DFT results

At the r²SCAN+rVV10 level, 1L MoSSe (S side down) in contact with Ni (111) shows a unrelaxed work of separation of 1.475 J/m², a spacing of 2.034 Å, a work function of the contact of 4.993 eV and a change of vacuum level on adding the sheet of -0.675 eV.

According to r²SCAN+rVV10, 1L SnS2 in contact with Co (0001) (remark: the sheet didn't stay whole) has a unrelaxed work of separation of 3.328 J/m², a spacing of 1.787 Å, a work function of the contact of 5.149 eV and a change of vacuum level on adding the sheet of 0.088 eV.

At the r²SCAN+rVV10 level, 1L WSe2 in contact with Nb2CS2 shows a unrelaxed work of separation of 0.380 J/m², a spacing of 3.148 Å, a work function of the contact of 5.790 eV and a change of vacuum level on adding the sheet of -0.457 eV.

At the r²SCAN+rVV10 level, 1L GaS in contact with Y (10-10) (remark: the sheet didn't stay whole) shows a unrelaxed work of separation of 7.910 J/m², a spacing of 0.911 Å, a work function of the contact of 3.432 eV and a change of vacuum level on adding the sheet of 1.932 eV.

According to r²SCAN+rVV10, monolayer HfSe2 on Ti2CCl2 has a unrelaxed work of separation of 0.240 J/m², a spacing of 3.386 Å, a work function of the contact of 4.626 eV and a change of vacuum level on adding the sheet of 0.387 eV.